Relaxed structures from a DFT study of a regular Al-O bond near the interface of Al2O3 on Si(001)

They can include metastable forms and reference structures, such as a clean host or a free molecule. Learned potentials proposed many of the starting structures, and made any amorphous part.

A reaction's end (Al54H6O93Si104), relaxed in HSE06:
257
Lattice="10.8885 0 0 0 10.8885 0 0.0498 0.3116 31.9149" pbc="T T T"
O 1.47 4.26 0.046
O 4.053 7.098 0.112
Si 0.249 5.297 0.535
Si 5.124 5.929 0.534
Si 6.019 10.431 0.509
Si 8.378 2.582 0.558
Si 7.754 8.773 0.645
Si 10.706 0.447 0.688
Si 2.576 3.198 0.692
Si 3.054 8.255 0.706
Si 6.889 1.334 1.847
Si 1.406 6.961 1.804
Si 6.829 6.976 1.831
Si 9.587 4.16 1.879
Si 9.517 9.698 1.883
Si 1.451 1.556 1.953
Si 4.131 4.341 1.973
Si 4.327 9.674 1.995
Si 5.545 2.844 3.14
Si 2.869 0.162 3.22
Si 8.233 5.595 3.151
Si 0.066 8.319 3.163
Si 8.242 0.139 3.341
Si 0.037 2.857 3.318
Si 2.74 5.662 3.298
Si 5.571 8.268 3.359
Si 6.893 4.215 4.528
Si 9.596 6.957 4.542
Si 1.456 9.673 4.534
Si 4.193 1.539 4.578
Si 1.423 4.246 4.624
Si 9.605 1.496 4.673
Si 4.144 6.954 4.657
Si 6.922 9.638 4.681
Si 0.118 0.124 5.945
Si 5.54 0.159 5.95
Si 2.816 2.877 5.941
Si 0.066 5.615 5.942
Si 5.536 5.56 5.928
Si 8.236 2.891 5.957
Si 2.794 8.338 5.957
Si 8.291 8.284 5.986
Si 1.47 1.495 7.301
Si 6.898 1.51 7.319
Si 4.183 4.22 7.298
Si 9.616 4.242 7.303
Si 6.901 6.92 7.303
Si 1.449 6.958 7.306
Si 4.18 9.683 7.298
Si 9.66 9.659 7.312
Si 8.291 0.141 8.65
Si 0.095 2.863 8.644
Si 2.83 5.586 8.646
Si 5.544 8.306 8.644
Si 2.837 0.142 8.655
Si 5.534 2.874 8.661
Si 8.272 5.589 8.667
Si 0.116 8.316 8.673
Si 4.181 1.508 10.006
Si 9.639 1.501 10.03
Si 1.465 4.22 9.999
Si 6.92 4.218 10.004
Si 4.201 6.934 10.015
Si 9.637 6.963 10.012
Si 1.497 9.66 10.014
Si 6.933 9.657 9.998
Si 5.594 0.175 11.318
Si 0.114 5.6 11.342
Si 0.15 0.136 11.358
Si 2.805 2.843 11.362
Si 8.258 2.867 11.378
Si 5.603 5.592 11.363
Si 2.832 8.279 11.372
Si 8.285 8.302 11.384
Si 4.239 4.182 12.642
Si 4.248 9.679 12.614
Si 9.616 4.274 12.687
Si 1.466 6.911 12.747
Si 9.69 9.661 12.703
Si 1.451 1.5 12.768
Si 6.914 1.502 12.76
Si 6.971 6.915 12.776
Si 8.38 0.178 14.043
Si 2.905 5.503 13.988
Si 5.612 8.383 13.99
Si 2.911 10.98 14.002
Si 5.519 2.87 14.111
Si 10.904 2.917 14.053
Si 0.068 8.255 14.11
Si 8.33 5.545 14.195
Si 4.238 6.972 15.233
Si 1.542 4.134 15.346
Si 1.507 9.652 15.323
Si 7.087 9.655 15.346
Si 4.179 1.454 15.468
Si 9.542 1.628 15.519
Si 6.885 4.181 15.531
Si 9.666 6.922 15.632
Si 0.529 0.576 16.382
Si 5.86 0.261 16.608
Si 2.242 2.229 16.6
Si 5.785 5.937 16.631
Si 2.686 8.068 16.575
Si 0.551 5.741 16.699
Si 8.069 8.158 16.946
Si 7.912 2.652 17.079
O 1.597 6.954 17.093
O 6.898 7.022 17.203
O 6.855 1.324 17.54
H 4.663 9.531 17.703
H 0.207 0.261 17.803
H 5.051 5.405 17.794
O 5.386 10.203 17.823
O 3.517 8.576 17.86
O 0.415 5.025 18.163
O 2.169 2.321 18.265
O 8.541 8.845 18.32
O 8.236 3.29 18.501
Al 1.565 0.859 19.34
Al 0.961 3.639 19.273
O 1.48 10.03 19.32
H 5.037 0.928 19.387
Al 6.878 0.905 19.484
O 8.678 0.636 19.649
Al 3.634 8.264 19.561
O 0.27 2.047 19.695
O 2.381 4.668 19.695
O 5.33 7.599 19.728
Al 1.06 6.064 19.758
O 5.289 4.731 19.872
O 7.851 5.59 19.9
Al 8.586 9.656 19.904
Al 6.188 6.136 20.14
O 10.611 7.248 20.082
O 2.154 7.475 20.07
Al 7.662 3.763 20.202
O 6.834 10.156 20.279
O 6.6 2.339 20.429
Al 0.781 8.803 20.384
O 0.073 4.741 20.509
Al 3.811 4.436 20.648
Al 4.315 0.316 20.68
O 2.717 1.06 20.682
Al 9.768 1.579 20.669
Al 9.089 6.587 20.737
O 4.216 9.474 20.722
O 10.106 9.67 20.816
Al 5.951 8.78 20.979
O 8.041 8.103 21.081
O 9.069 3.127 21.239
O 4.062 3.031 21.697
O 6.112 6.589 21.878
O 5.21 0.76 22.112
O 10.539 0.94 22.108
Al 2.611 2.061 22.117
O 6.907 4.068 22.127
O 3.399 5.54 22.069
Al 5.821 2.532 22.153
Al 10.482 4.388 22.169
O 1.313 9.244 22.154
O 1.412 3.343 22.264
O 9.066 5.672 22.281
Al 10.56 10.042 22.543
Al 4.653 6.487 22.826
O 6.167 9.168 22.755
Al 8.151 8.437 22.881
O 7.364 1.691 23.017
Al 8.311 3.148 23.031
Al 2.14 4.746 23.029
Al 6.653 10.962 23.008
Al 7.208 5.581 23.148
O 0.686 5.687 23.059
O 9.945 8.328 23.205
O 3.945 7.978 23.309
O 8.308 10.205 23.282
O 2.017 1.078 23.426
Al 2.39 8.794 23.43
O 10.054 3.164 23.539
Al 0.25 1.71 23.692
O 5.271 2.758 24.029
Al 10.857 7.027 23.979
O 7.622 7.169 23.993
O 5.446 5.585 24.074
Al 4.946 9.213 24.301
O 10.651 10.844 24.305
O 2.924 4.105 24.45
O 7.934 4.37 24.365
O 1.428 7.887 24.616
O 3.194 9.879 24.623
O 5.756 10.829 24.608
Al 4.691 4.214 24.752
Al 9.047 10.469 24.883
Al 2.148 0.479 25.139
Al 5.068 1.439 25.134
O 10.239 6.169 25.389
O 0.973 2.024 25.468
Al 8.849 5.091 25.632
O 3.433 1.606 25.737
Al 7.345 7.689 25.675
O 5.658 8.303 25.678
O 8.505 9.041 25.751
Al 2.272 3.165 25.911
O 8.506 0.598 26.234
Al 1.926 8.412 26.265
O 4.437 4.35 26.523
O 7.701 6.126 26.481
O 1.438 10.204 26.451
O 5.847 2.032 26.615
O 1.821 4.924 26.584
O 3.416 7.452 26.797
O 9.843 4.248 26.853
Al 0.25 5.738 26.95
Al 3.358 5.715 27.11
Al 7.321 1.378 27.227
O 0.741 7.512 27.232
Al 8.19 9.764 27.405
Al 5.155 8.127 27.453
Al 4.69 2.873 27.715
O 7.203 8.303 27.726
Al 0.388 10.879 27.743
O 2.709 2.909 27.781
Al 9.651 2.992 28.026
O 9.915 9.738 27.972
O 7.943 2.658 28.209
Al 7.585 6.605 28.205
O 5.613 6.547 28.276
O 7.021 10.897 28.263
O 10.585 1.525 28.365
O 4.65 9.437 28.417
Al 10.596 8.149 28.527
O 9.393 6.91 28.593
O 0.49 5.234 28.713
O 4.397 1.361 28.815
Al 1.879 4.204 28.921
O 3.288 5.289 28.888
O 1.773 10.952 28.935
Al 2.671 1.553 28.981
O 5.577 3.782 28.984
Al 5.423 10.761 29.156
O 7.936 5.23 29.312
Al 4.981 5.405 29.437
Al 7.26 3.647 29.559
Al 9.786 5.417 29.649
O 9.888 3.522 29.709
O 1.619 2.698 29.927
O 0.541 8.6 29.91
Al 10.827 2.074 30.196
Al 1.398 9.949 30.382
O 5.703 10.927 30.865
O 0.399 0.435 31.045
O 5.538 5.564 31.039
O 7.534 3.171 31.178
O 10.291 6.014 31.192
H 8.226 8.715 31.177
H 3.431 2.89 31.52
O 2.627 9.611 31.493
O 9.79 1.984 31.892
